{"compound": "clean Si(001) 2×1", "system": "reaction AsH2C(CH3)3(g) → AsHC(CH3)3* + H* (dissociative adsorption) at neighbouring atoms of two dimers in one row (bare Ge and bare Ge), surface supercell of 2.36 nm²", "method": "r2SCAN+rVV10", "remark": "not checked against measurements; the path was followed in a higher electronic state", "ΔE_rxn from the separated reactants to the product [eV]": -1.87}
{"compound": "surface step SiCl2N(CH3)2(ads) → N(CH3)2(ads) + SiCl2(ads) on CsCl-structured RuSi(110) with mixed Ru/Si termination", "method": "RPBE//rev-vdW-DF2", "remark": "not checked against measurements", "ΔE of reaction with adsorbates at infinite separation [eV]": 0.61}
{"compound": "the reaction AlHCl* → AlCl* + H* on Mo(110)", "method": "RPBE//rev-vdW-DF2", "remark": "this method puts whole depositions too far uphill", "ΔE of reaction with adsorbates at infinite separation [eV]": -0.19}
{"compound": "surface dissociation step CH3CHCH* + * → CH2CHCH* + H* on Hf/N-terminated HfN(100)", "method": "r2SCAN+rVV10//rev-vdW-DF2", "remark": "not checked against measurements; the program warned about an electronic state", "ΔE of reaction with adsorbates at infinite separation [eV]": -0.45}
{"compound": "scission of surface-bound CHCCHCHCC into surface-bound CCHCHCC and CH on Ru(10-11)", "method": "r2SCAN+rVV10//rev-vdW-DF2", "remark": "not checked against measurements", "ΔE of reaction with adsorbates at infinite separation [eV]": -0.61}
{"compound": "reaction Rh(hfac)* + H* → Rh* + Hhfac* on Rh(211)", "system": "Hhfac: hexafluoroacetylacetone (enol), hfac: hexafluoroacetylacetonate", "method": "r2SCAN+rVV10//rev-vdW-DF2", "remark": "this method puts whole depositions too far uphill; the slab's lower magnetic state isn't used", "ΔE of reaction with adsorbates at infinite separation [eV]": 0.19}
{"compound": "the reaction tmeda* → CH3N(CH2)CH2CH2N(CH3)CH3* + H* on Al/Ni-terminated NiAl(110)", "system": "tmeda: tetramethylethylenediamine", "method": "r2SCAN+rVV10//rev-vdW-DF2", "remark": "not checked against measurements", "ΔE of reaction with adsorbates at infinite separation [eV]": 0.26}
{"compound": "amorphous SiO2 with 4.1 OH per nm²", "system": "reaction CF3COOH → O2CCF3* + H* (opening one of the surface's Si-O bonds), 1.45 nm² cell", "method": "rev-vdW-DF2//r2SCAN+rVV10", "remark": "not checked against measurements; one patch of a glass that a learned potential made; the slab has a lower form", "reaction energy before product desorption, relative to the separated reactants, with the surface annealed [eV]": -0.44}
{"compound": "reaction cyclo[CH2CH2CH2CH2CH]* → cyclo[CH2CH2CH2CHCH]* + H* on Si-terminated ZrSi2(021) (axes c < a < b)", "method": "optB88-vdW//rev-vdW-DF2", "remark": "not checked against measurements", "ΔE of reaction with adsorbates at infinite separation [eV]": 0.13}
{"compound": "scission of surface-bound CHCC(O)CHCCC into surface-bound CHCC(O)CHC and C2 on Ir(211)", "method": "rev-vdW-DF2", "remark": "not checked against measurements", "ΔE of reaction with adsorbates at infinite separation [eV]": -0.69}
{"compound": "hydroxylated monoclinic ZrO2(-111) with 4.5 bridging OH nm⁻²", "system": "reaction O-H* + butanal → O-(butanal·H)*, supercell area of 1.33 nm²", "method": "HSE06-D3(BJ)//r2SCAN+rVV10", "remark": "not checked against measurements", "reaction energy from the separated reactants to the adsorbed products [eV]": -0.75}
{"compound": "amorphous HfO2 with 6.7 OH/nm²", "system": "reaction HfCl4 → HfCl3* + Cl* at a full inhibitor layer of HCOOH (bound by HCOOH + OH* → CHO2* + H2O; 6.7 per nm²), less one molecule per cell,, supercell area of 1.19 nm²", "method": "HSE06-D3(BJ)//r2SCAN+rVV10", "remark": "not checked against measurements; one patch of a glass that a learned potential made; other bonds change too", "reaction energy from the separated reactants to the adsorbed products [eV]": -1.86}
{"compound": "amorphous Al2O3 with 7.2 OH/nm²", "system": "reaction SiMe3(OMe) → SiMe3* + OMe* (SiMe3(OMe) = methoxytrimethylsilane), supercell area of 1.11 nm²", "method": "optB88-vdW//r2SCAN+rVV10", "remark": "not checked against measurements; one patch of a glass that a learned potential made; the product is barely a minimum; the slab has a lower form", "reaction energy from the separated reactants to the adsorbed products [eV]": -0.14}
{"compound": "dissociation of adsorbed CH3NH into CH3N* and H* on Si-terminated NbSi2(10-12)", "method": "optB88-vdW//rev-vdW-DF2", "remark": "not checked against measurements", "ΔE of reaction with adsorbates at infinite separation [eV]": -0.21}
{"compound": "Cu2O(100) slab with 5.6 bridge-bonded OH per nm² (native Cu oxide model)", "system": "reaction C4H9S* + H2 → BuSH + H* at a full inhibitor layer of butanethiol (bound by BuSH + OH* → C4H9S* + H2O; 5.6 per nm²), supercell area of 1.43 nm²", "method": "optB88-vdW//r2SCAN+rVV10", "remark": "r2SCAN+rVV10 missed its lab check on layers' densities and losses", "reaction energy from the separated reactants to the adsorbed products [eV]": 1.24, "energy of the separated products relative to the separated reactants [eV]": 1.64, "byproduct desorption energy, E_des [eV]": 0.40}
{"compound": "amorphous TiO2 with 4.1 OH/nm²", "system": "reaction Si(nPr)(OMe)3 → Si(nPr)(OMe)2* + OMe* (Si(nPr)(OMe)3 = trimethoxy(propyl)silane), supercell area of 1.46 nm²", "method": "ωB97M-V//r2SCAN+rVV10", "remark": "not checked against measurements; one patch of a glass that a learned potential made", "reaction energy from the separated reactants to the adsorbed products [eV]": -1.62}
{"compound": "clean Si0.75Ge0.25(001)-(2×1) surface, pseudomorphically strained to Si (−1.0% strain)", "system": "reaction C (adatom) + Si (top layer) → C (top layer) + Si (adatom) (an adatom's exchange into the top layer), surface supercell of 2.36 nm²", "method": "HSE06-D3(BJ)//r2SCAN+rVV10", "remark": "not checked against measurements; one random arrangement of the alloy", "reaction energy [eV]": -0.29}
{"compound": "the reaction CH3C(N)NCH2O* → CH3C(N)NCHO* + H* on Cu(111)", "method": "rev-vdW-DF2", "remark": "not checked against measurements", "ΔE of reaction with adsorbates at infinite separation [eV]": -0.37}
{"compound": "the reaction CH2CNH* → CH2CN* + H* on Al-terminated RuAl(100)", "method": "r2SCAN+rVV10//rev-vdW-DF2", "remark": "not checked against measurements", "ΔE of reaction with adsorbates at infinite separation [eV]": 0.16}
{"compound": "formation of cyclo[CH(SiI2)CHCHCHCH]* and I* from cyclo[CH(SiI3)CHCHCHCH]* on the Si termination of MnP-type RhSi(011) (lattice constants b < a < c)", "method": "rev-vdW-DF2", "remark": "not checked against measurements", "ΔE of reaction with adsorbates at infinite separation [eV]": -2.20}
{"compound": "elementary step CH3NHC* + * → CH3NC* + H* on Ni(111)", "method": "optB88-vdW//rev-vdW-DF2", "remark": "not checked against measurements", "ΔE of reaction with adsorbates at infinite separation [eV]": 0.06}
{"compound": "bare W(110)", "system": "reaction Zr(NMe2)4 → C8H23N4Zr* + H* (by C-H scission; Zr(NMe2)4 = tetrakis(dimethylamido)zirconium) at a full inhibitor layer of acetylacetone (enol) (bound by Hacac → C5H7O2* + ½ H2; 2.7 per nm²), 1.48 nm² cell", "method": "optB88-vdW//r2SCAN+rVV10", "remark": "not checked against measurements; a product has no bond to the surface, and might desorb", "reaction energy from the separated reactants to the adsorbed products [eV]": 0.27}
{"compound": "SiCO glass without hydrogen (carbon content 9 at.%, represented by Si42C10O64)", "system": "reaction Si-C + HF → Si-F + H-C of one molecule with one Si-C bond, single typical site, bond length 1.89 Å, target Si coordination: 2 O and 2 C, leaving C coordination: 4 Si, angles to the bond at C: 84°, 103°, 112°", "method": "r2SCAN+rVV10", "remark": "this method missed its lab check on reaction energies; the glass is a bond-switching model", "product-state energy with the free molecule plus empty glass as the zero of energy (negative = more stable) [eV]": -0.49}
{"compound": "elementary step CH3C(CH3)OH* + * → CH3C(CH3)O* + H* on Co(0001)", "method": "optB88-vdW//rev-vdW-DF2", "remark": "not checked against measurements", "ΔE of reaction with adsorbates at infinite separation [eV]": -0.78}
{"compound": "clean wurtzite ZnO(10-10) surface", "system": "reaction HfCl3* → HfCl2* + Cl* (further dissociation; following HfCl4 → HfCl3* + Cl*; the grafted Hf is bonded to three O of the surface), surface supercell of 1.34 nm²", "method": "RPBE//r2SCAN+rVV10", "remark": "not checked against measurements", "reaction energy [eV]": -0.35, "reaction energy for forming the product at the most favorable site found [eV]": -1.66}
{"compound": "reaction Mo(N(CH3)2)2(NH)* + H* → Mo(N(CH3)2)(NH)* + HN(CH3)2* on Mo/N-terminated β-Mo2N(001)", "method": "rev-vdW-DF2", "remark": "this method puts whole depositions too far uphill", "ΔE of reaction with adsorbates at infinite separation [eV]": 0.08}
{"compound": "otherwise hydrogen-terminated Si(110) surface", "system": "reaction GeH2(g) → GeH2* (addition to dangling bonds; the Ge atom bridges the two sites) at two bonded surface atoms (bare Si and bare Si), surface supercell of 1.25 nm²", "method": "r2SCAN+rVV10", "remark": "not checked against measurements", "ΔE_rxn from the separated reactants to the product [eV]": -2.92}
{"compound": "surface dissociation step C2H2* + * → CHC* + H* on Al/Rh-terminated RhAl(110)", "method": "r2SCAN+rVV10//rev-vdW-DF2", "remark": "not checked against measurements", "ΔE of reaction with adsorbates at infinite separation [eV]": 0.45}
{"compound": "Al(N(CH3)2)* → Al* + N(CH3)2* on Al-terminated Al3Ti(110)", "method": "r2SCAN+rVV10//rev-vdW-DF2", "remark": "this method puts whole depositions too far uphill", "ΔE of reaction with adsorbates at infinite separation [eV]": -0.17}
{"compound": "a-Si3N4 surface bearing 4.3 NH2 groups and 4.3 NH groups per nm²", "system": "reaction [C2H3O2]* + Mo(C6H6)2 → [C2H3O2]Mo(C6H6)* + C6H6 at a full inhibitor layer of acetic acid (bound by AcOH + NH2* → C2H3O2* + NH3; 4.3 per nm²), less one molecule per cell,, supercell area of 1.16 nm²", "method": "r2SCAN+rVV10", "remark": "not checked against measurements; a structure isn't fully relaxed; its edge-sharing tetrahedra may be unusually reactive; one patch of a glass that a learned potential made; the separated products may be too high; the slab has a lower form", "energy of the separated products relative to the separated reactants [eV]": -0.14}
{"compound": "TiN(100) (clean surface)", "system": "reaction WF6 → WF5* + F* at a full inhibitor layer of aniline (bound by aniline → C6H6N* + ½ H2; 4.5 per nm²), less one molecule per cell,, supercell area of 1.78 nm²", "method": "r2SCAN+rVV10", "remark": "not checked against measurements", "reaction energy from the separated reactants to the adsorbed products [eV]": -3.74}